| Compound | Symmetry | Functional | X-ray absorption cross section at the first maximum of the fluorine K edge from the Bethe–Salpeter equation [Mb] |
|---|---|---|---|
| rhombohedral F3NO | R3m | the Bethe-Salpeter equation for an X-ray absorption spectrum (on r2SCAN's bands) | 4.46 |